Relaxed structures from a DFT study of Zn(C2H5)2 adsorbed on Ir(111) precovered with 3.1 acac per nm²

They can include metastable forms and reference structures, such as a clean host or a free molecule. Learned potentials proposed many of the starting structures, and made any amorphous part.

A slab (C25H35Ir150O10), relaxed in rev-vdW-DF2 with the first 100 atoms held:
220
Lattice="13.643 0 0 -6.8215 11.8152 0 0 0 32.5" pbc="T T F"
Ir 1.364 0.788 6
Ir 4.093 0.788 6
Ir 6.821 0.788 6
Ir 9.55 0.788 6
Ir 12.279 0.788 6
Ir 0 3.151 6
Ir 2.729 3.151 6
Ir 5.457 3.151 6
Ir 8.186 3.151 6
Ir 10.914 3.151 6
Ir -1.364 5.514 6
Ir 1.364 5.514 6
Ir 4.093 5.514 6
Ir 6.822 5.514 6
Ir 9.55 5.514 6
Ir -2.729 7.877 6
Ir 0 7.877 6
Ir 2.729 7.877 6
Ir 5.457 7.877 6
Ir 8.186 7.877 6
Ir -4.093 10.24 6
Ir -1.364 10.24 6
Ir 1.364 10.24 6
Ir 4.093 10.24 6
Ir 6.822 10.24 6
Ir 0 0 8.228
Ir 2.729 0 8.228
Ir 5.457 0 8.228
Ir 8.186 0 8.228
Ir 10.914 0 8.228
Ir -1.364 2.363 8.228
Ir 1.364 2.363 8.228
Ir 4.093 2.363 8.228
Ir 6.822 2.363 8.228
Ir 9.55 2.363 8.228
Ir -2.729 4.726 8.228
Ir 0 4.726 8.228
Ir 2.729 4.726 8.228
Ir 5.457 4.726 8.228
Ir 8.186 4.726 8.228
Ir -4.093 7.089 8.228
Ir -1.364 7.089 8.228
Ir 1.364 7.089 8.228
Ir 4.093 7.089 8.228
Ir 6.821 7.089 8.228
Ir -5.457 9.452 8.228
Ir -2.729 9.452 8.228
Ir 0 9.452 8.228
Ir 2.729 9.452 8.228
Ir 5.457 9.452 8.228
Ir 0 1.575 10.456
Ir 2.729 1.575 10.456
Ir 5.457 1.575 10.456
Ir 8.186 1.575 10.456
Ir 10.914 1.575 10.456
Ir -1.364 3.938 10.456
Ir 1.364 3.938 10.456
Ir 4.093 3.938 10.456
Ir 6.822 3.938 10.456
Ir 9.55 3.938 10.456
Ir -2.729 6.301 10.456
Ir 0 6.301 10.456
Ir 2.729 6.301 10.456
Ir 5.457 6.301 10.456
Ir 8.186 6.301 10.456
Ir -4.093 8.665 10.456
Ir -1.364 8.665 10.456
Ir 1.364 8.665 10.456
Ir 4.093 8.665 10.456
Ir 6.821 8.665 10.456
Ir -5.457 11.027 10.456
Ir -2.729 11.027 10.456
Ir 0 11.027 10.456
Ir 2.729 11.027 10.456
Ir 5.457 11.027 10.456
Ir 1.364 0.788 12.684
Ir 4.093 0.788 12.684
Ir 6.821 0.788 12.684
Ir 9.55 0.788 12.684
Ir 12.279 0.788 12.684
Ir 0 3.151 12.684
Ir 2.729 3.151 12.684
Ir 5.457 3.151 12.684
Ir 8.186 3.151 12.684
Ir 10.914 3.151 12.684
Ir -1.364 5.514 12.684
Ir 1.364 5.514 12.684
Ir 4.093 5.514 12.684
Ir 6.822 5.514 12.684
Ir 9.55 5.514 12.684
Ir -2.729 7.877 12.684
Ir 0 7.877 12.684
Ir 2.729 7.877 12.684
Ir 5.457 7.877 12.684
Ir 8.186 7.877 12.684
Ir -4.093 10.24 12.684
Ir -1.364 10.24 12.684
Ir 1.364 10.24 12.684
Ir 4.093 10.24 12.684
Ir 6.822 10.24 12.684
Ir 5.46 0.019 14.896
Ir 8.196 0.01 14.903
Ir 10.903 0.007 14.924
Ir 1.343 2.354 14.882
Ir 4.096 2.372 14.905
Ir 6.817 2.374 14.928
Ir 9.551 2.357 14.907
Ir 12.273 2.354 14.905
Ir -2.72 4.744 14.914
Ir 0.008 4.739 14.893
Ir 2.729 4.727 14.909
Ir 5.454 4.723 14.906
Ir 8.178 4.725 14.892
Ir -4.084 7.103 14.91
Ir -1.362 7.088 14.931
Ir 1.36 7.088 14.896
Ir 4.068 7.088 14.927
Ir 6.818 7.124 14.914
Ir -2.732 9.442 14.905
Ir -0.015 9.444 14.9
Ir 5.43 9.44 14.94
Ir 2.722 9.465 14.922
Ir 8.175 9.463 14.947
Ir -4.113 11.807 14.886
Ir 6.809 11.809 14.9
Ir 2.726 1.574 17.033
Ir 8.177 6.282 17.049
Ir -0.02 11.015 17.041
Ir -2.709 11.055 17.041
Ir 5.461 1.546 17.131
Ir 8.192 1.58 17.136
Ir 10.94 1.603 17.097
Ir -1.328 3.927 17.071
Ir 1.345 3.883 17.054
Ir 6.859 3.955 17.114
Ir 9.559 3.973 17.056
Ir 2.745 6.216 17.09
Ir -2.696 6.265 17.142
Ir 5.48 6.318 17.053
Ir -4.087 8.649 17.142
Ir 4.054 8.63 17.135
Ir -1.352 8.663 17.102
Ir 1.345 8.679 17.098
Ir 6.811 8.657 17.149
Ir 2.726 11.037 17.113
Ir 5.449 11.024 17.09
Ir -5.388 11.054 17.101
Ir 0.01 1.532 17.233
Ir 4.103 3.913 17.151
Ir 0.053 6.295 17.207
C 0.128 0.467 19.15
O 2.247 6.019 19.061
C 1.028 6.682 19.137
C 1.33 8.209 19.131
C 5.781 11.248 19.135
O -5.503 11.568 19.09
O 10.769 1.804 19.236
C 8.374 1.542 19.296
O 5.221 1.592 19.292
C 4.239 3.788 19.299
O 6.623 4.205 19.292
O -3.013 6.312 19.294
C -3.942 8.536 19.296
O 3.735 8.596 19.255
O -1.557 8.892 19.259
O 6.649 8.973 19.266
O 2.438 11.115 19.283
C 5.441 4.625 19.535
C 9.635 2.244 19.601
H 0.517 8.735 19.647
C -2.718 9.313 19.565
H 4.895 11.668 19.633
C 8.408 0.134 19.709
H 7.521 2.071 19.729
H 3.351 4.264 19.732
H -4.809 9.034 19.738
C 4.451 2.433 19.822
C -3.822 7.15 19.771
C 2.621 8.478 19.819
C 6.196 10 19.826
H 0.916 2.225 20.122
H -0.006 5.077 20.134
H 6.016 6.644 20.052
H 4.26 6.288 20.205
H -2.046 11.251 20.176
C 0.124 1.481 20.283
H -0.841 2.001 20.328
C 5.271 5.887 20.334
C 0.18 6.152 20.279
H -0.783 6.676 20.324
H -3.821 10.995 20.321
H 10.433 4.076 20.374
C -2.832 10.531 20.43
H 8.643 3.9 20.535
C 9.608 3.38 20.577
H 8.154 6.113 20.571
H 0.239 10.528 20.604
C 0.678 11.51 20.825
H 2.864 1.487 20.863
H 6.703 0.426 20.998
C 8.992 6.724 20.95
C 3.78 2.05 21.111
H 0.713 6.287 21.241
H 0.305 0.972 21.252
C 2.635 8.497 21.324
C 6.166 9.969 21.329
H 5.416 5.626 21.403
H 8.581 7.582 21.497
H -2.699 10.213 21.484
H 9.735 2.962 21.595
H 9.589 6.089 21.619
H 4.427 1.385 21.7
H 3.493 2.93 21.7
H 2.777 7.458 21.671
H 1.681 8.853 21.731
H 6.117 8.937 21.7
H 3.467 9.104 21.701
H 7.103 10.431 21.691
H 5.334 10.567 21.725
H 1.282 11.417 21.746
